DFT results

Task: estimate the rev-vdW-DF2 result for Al 6-mer on clean Si(100) reconstructed p(2×2) with buckled dimers (lowest form found, unreacted with the surface) (remark: the same calculation in r2SCAN+rVV10 missed its lab check; the flat form isn't level).
Answer: Eb/n relative to isolated adatoms (positive = attractive) 0.43 eV, energy required to detach a single atom from the cluster onto the bare surface as an isolated adatom -0.02 eV and fragmentation energy into adsorbed clusters of 4 and 2 atoms -0.23 eV